DFT results

CsCl-type BrK by WC → theoretical min. direct gap 4.286 eV [lab value: BrK (Fm-3m): band gap = 7.3 eV (300 K)]
PbFCl-type BaFI by r2SCAN → theoretical min. direct gap 4.511 eV
GeSn3O4, sheet by HSE06@PBE → theoretical min. direct gap 3.826 eV
ordered NaCl0.75Br0.25 [I4/mmm], +0.75% biaxial strain in the (100) plane by HSE06@PBE → theoretical min. direct gap 5.868 eV